Computed values

Formula	System	Functional	Remark	Result
a-HfO2 with an OH site density of 6.7 sites/nm²	reaction Hf(NMe2)4 → HfC8H24N4(H)* (in which the surface's O-H bond parts, with what it took from the surface in brackets; Hf(NMe2)4 = tetrakis(dimethylamido)hafnium) at a full inhibitor layer of HCOOH (bound by HCOOH + OH* → CHO2* + H2O; 6.7 per nm²), less one molecule per cell,, supercell area 1.19 nm², p_gas = 10 Pa	transition-state theory on optB88-vdW//r2SCAN+rVV10	not checked against measurements; an unconfirmed saddle; one patch of a glass that a learned potential made; the product can fall back, so it assumes a further step that takes 1 s; with estimated vibrations	base-10 logarithm of the per-site net rate in s⁻¹ at 150 °C, assuming no competing reactions -7.8; base-10 logarithm of the per-site net rate in s⁻¹ at 250 °C, assuming no competing reactions -10.3; base-10 logarithm of the per-site net rate in s⁻¹ at 350 °C, assuming no competing reactions -12.0
clean (111) surface of copper	reaction TiI4 → TiI3* + I* at a full inhibitor layer of aniline (bound by aniline → C6H6N* + ½ H2; 5.4 per nm²), less one molecule per cell,, supercell area 1.48 nm², p_gas = 10 Pa	transition-state theory on optB88-vdW//r2SCAN+rVV10	not checked against measurements; the product can fall back, so it assumes a further step that takes 1 s; with estimated vibrations	base-10 logarithm of the per-site net rate in s⁻¹ at 250 °C, assuming no competing reactions -9.6; base-10 logarithm of the per-site net rate in s⁻¹ at 400 °C, assuming no competing reactions -10.3; base-10 logarithm of the per-site net rate in s⁻¹ at 550 °C, assuming no competing reactions -10.8
(101) face of α-cristobalite (SiO2) bearing 4.9 single silanol groups per square nanometer	reaction O-H* + Mo(PhEt)2 → O-Mo(PhEt)(PhEt·H)* (Mo(PhEt)2 = bis(ethylbenzene)molybdenum), supercell area 1.63 nm², p_gas = 10 Pa	transition-state theory on ωB97M-V//r2SCAN+rVV10	r2SCAN+rVV10 missed its lab check on sticking probabilities; a lower path may exist; the product can fall back, so it assumes a further step that takes 1 s	base-10 logarithm of the per-site net rate in s⁻¹ at 150 °C, assuming no competing reactions -10.3; base-10 logarithm of the per-site net rate in s⁻¹ at 250 °C, assuming no competing reactions -10.7; base-10 logarithm of the per-site net rate in s⁻¹ at 350 °C, assuming no competing reactions -11.5; base-10 logarithm of the per-site net rate in s⁻¹ at 450 °C, assuming no competing reactions -12.1
bare TiN(100)	reaction Ru(tmm)(CO)3 → Ru(tmm)(CO)2* + CO* (Ru(tmm)(CO)3 = tricarbonyl(trimethylenemethane)ruthenium) at a full inhibitor layer of (dimethylamino)dimethyl(octyl)silane (bound by SiMe2(nOct)(NMe2) → SiC12H28N* + ½ H2; 1.1 per nm²), 1.78 nm² cell, gas at 10 Pa	transition-state theory on optB88-vdW//r2SCAN+rVV10	not checked against measurements; from a constrained structure, not a true saddle; other bonds change too; the product can fall back, so it assumes a further step that takes 1 s; the top may be a constrained point on the way into the layer; with estimated vibrations	base-10 logarithm of the per-site net rate in s⁻¹ at 150 °C, assuming no competing reactions -6.6; base-10 logarithm of the per-site net rate in s⁻¹ at 250 °C, assuming no competing reactions -7.7; base-10 logarithm of the per-site net rate in s⁻¹ at 350 °C, assuming no competing reactions -8.6
clean (0001) surface of cobalt	reaction Ru(EtCp)2 → Ru(EtCp)* + EtCp* (Ru(EtCp)2 = bis(ethylcyclopentadienyl)ruthenium) at a full inhibitor layer of trimethoxy(propyl)silane (bound by Si(nPr)(OMe)3 → SiC6H15O3* + ½ H2; 1.4 per nm²), supercell area 1.47 nm², p_gas = 10 Pa	transition-state theory on rev-vdW-DF2//r2SCAN+rVV10	not checked against measurements; from a constrained structure, not a true saddle; the product can fall back, so it assumes a further step that takes 1 s; with estimated vibrations	base-10 logarithm of the per-site net rate in s⁻¹ at 150 °C, assuming no competing reactions -10.1; base-10 logarithm of the per-site net rate in s⁻¹ at 250 °C, assuming no competing reactions -10.7; base-10 logarithm of the per-site net rate in s⁻¹ at 350 °C, assuming no competing reactions -11.1
bare Rh(111)	reaction [C4H9S]* + MoCl5 → Cl* + [C4H9S]MoCl4 at a full inhibitor layer of butanethiol (bound by BuSH → C4H9S* + ½ H2; 7.0 per nm²), 0.99 nm² cell, gas at 10 Pa	transition-state theory on r2SCAN+rVV10	not checked against measurements; a surface atom is drawn up, over an unknown barrier; an inhibitor lifts off the surface, over an unknown barrier; from a constrained structure, not a true saddle; r2SCAN+rVV10's magnetism here may be an artefact; the adsorbed precursor is ionized, so this holds only at about one per cell; the final products' energy is unknown; with estimated vibrations	base-10 logarithm of the per-site net rate in s⁻¹ at 250 °C, assuming no competing reactions -29.6; base-10 logarithm of the per-site net rate in s⁻¹ at 400 °C, assuming no competing reactions -23.4; base-10 logarithm of the per-site net rate in s⁻¹ at 550 °C, assuming no competing reactions -19.3
clean (110) surface of tungsten	reaction Hf(NMe2)4 → Hf(NMe2)3* + NMe2* (Hf(NMe2)4 = tetrakis(dimethylamido)hafnium) at a full inhibitor layer of acetone (bound by acetone → C3H5O* + ½ H2; 4.7 per nm²), less one molecule per cell,, supercell area 1.48 nm², p_gas = 10 Pa	transition-state theory on optB88-vdW//r2SCAN+rVV10	not checked against measurements; from a constrained structure, not a true saddle; the product can fall back, so it assumes a further step that takes 1 s; with estimated vibrations	base-10 logarithm of the per-site net rate in s⁻¹ at 150 °C, assuming no competing reactions -12.0; base-10 logarithm of the per-site net rate in s⁻¹ at 250 °C, assuming no competing reactions -13.5; base-10 logarithm of the per-site net rate in s⁻¹ at 350 °C, assuming no competing reactions -14.5
bare Pt(111)	reaction C4H7O* → C4H6O + H* at a full inhibitor layer of butanal (bound by butanal → C4H7O* + ½ H2; 5.4 per nm²), 1.67 nm² cell	transition-state theory on rev-vdW-DF2//r2SCAN+rVV10	r2SCAN+rVV10 missed its lab check on layers' densities and losses; other bonds change too; the loss may only thin the layer; the reference surface relaxed to a lower form	base-10 logarithm of the per-site net rate in s⁻¹ at 150 °C, assuming no competing reactions -1.2; base-10 logarithm of the per-site net rate in s⁻¹ at 250 °C, assuming no competing reactions 2.6; base-10 logarithm of the per-site net rate in s⁻¹ at 350 °C, assuming no competing reactions 5.0; base-10 logarithm of the per-site net rate in s⁻¹ at 450 °C, assuming no competing reactions 6.4